Calculated properties

When a Rh_{Ti} center in tetragonal PTO is calculated with r2SCAN meta-GGA (remark: the spin is unsure), the local moment on the Rh atom (charge 0, in its PAW sphere) is 0.54 μB.